Computed values

compound & system & theory & remark & log₁₀[k$_{∞}$(100 °C)/(cm³ molec⁻¹ s⁻¹)] & log₁₀[k$_{∞}$(200 °C)/(cm³ molec⁻¹ s⁻¹)] & log₁₀[k$_{∞}$(300 °C)/(cm³ molec⁻¹ s⁻¹)] & log₁₀[k$_{∞}$(400 °C)/(cm³ molec⁻¹ s⁻¹)] \\
\hline
gas-phase abstraction reaction between Ir(Me-amd)(CO)$_{2}$ and CH$_{3}$ producing Ir(CH$_{3}$NC(CH$_{2}$)NCH$_{3}$)(CO)$_{2}$ plus CH$_{4}$ & Me-amd: N,N'-dimethylacetamidinate & transition-state theory with Eckart tunneling on ωB97M-V//ωB97X-D3(BJ) & not checked against measurements & -18.5 & -17.6 & -16.9 & -16.4 \\
the gas-phase ligand exchange Ti(N(CH3)2)3Cp + Si2H6 → TiH(N(CH3)2)2Cp + CH3N(CH3)SiH2SiH3 & - & transition-state theory with Eckart tunneling on ωB97M-V//ωB97X-D3(BJ) & not checked against measurements & -24.0 & -22.3 & -21.2 & -20.5 \\
homogeneous gas-phase protolytic reaction between WO(CH$_{3}$O)Cl$_{3}$ and CH$_{3}$OH producing WO(CH$_{3}$O)$_{2}$Cl$_{2}$ and HCl & - & transition-state theory with Eckart tunneling on PW6B95-D3(BJ)//ωB97X-D3(BJ) & the same calculation in ωB97M-V missed its lab check on rates; overstated, as the saddle lies below the reactants & -14.3 & -14.4 & -14.4 & -14.3 \\
homogeneous gas-phase protolytic reaction between Pt(CH$_{3}$O)F$_{5}$ and CH$_{3}$OH producing Pt(CH$_{3}$O)$_{2}$F$_{4}$ and HF & - & transition-state theory with Eckart tunneling on PBE0-D3(BJ)//ωB97X-D3(BJ) & the same calculation in ωB97M-V missed its lab check on rates; a species has a lower, rearranged form; one step's saddle wasn't found in DFT; overstated, as the saddle lies below the reactants; strong spin-orbit coupling is left out & -15.7 & -15.3 & -15.0 & -14.8 \\
the gas-phase protolysis Rh(EtCp)(CO)2 + N2H4 → Rh(NH2NH)(CO)2 + EtCpH & EtCpH: 1-ethylcyclopentadiene & transition-state theory with Eckart tunneling on PW6B95-D3(BJ)//ωB97X-D3(BJ) & the same calculation in ωB97M-V missed its lab check on rates & -32.4 & -28.7 & -26.2 & -24.5 \\
the gas-phase ligand exchange Rh(C2H4)2(acac) + SiH3N(CH3)2 → Rh(N(CH3)2)(C2H4)2 + SiH3OC(CH3)(CHC(CH3)(O)) & acac: acetylacetonate & transition-state theory with Eckart tunneling on PBE0-D3(BJ)//ωB97X-D3(BJ) & not checked against measurements; in ωB97M-V at 300 °C it's limited by the products' separation, so only an upper bound & -29.8 & -25.3 & -23.2 & -22.2 \\
gas-phase protolysis Ru(CH2CHCH2)2(cod) + HCOOH → Ru(CH2CHCH2)(HCOO)(cod) + CH3CHCH2 & cod: 1,5-cyclooctadiene & transition-state theory with Eckart tunneling on PW6B95-D3(BJ)//ωB97X-D3(BJ) & the same calculation in ωB97M-V missed its lab check on rates; part of the path wasn't followed, so the barrier may be higher; a far lower saddle may exist & -21.0 & -19.7 & -18.8 & -18.2 \\
the gas-phase ligand exchange Ta(CH3O)5 + Si2H6 → TaH(CH3O)4 + CH3OSiH2SiH3 & - & transition-state theory with Eckart tunneling on r2SCAN-D4//ωB97X-D3(BJ) & not checked against measurements & -19.7 & -18.8 & -18.2 & -17.8 \\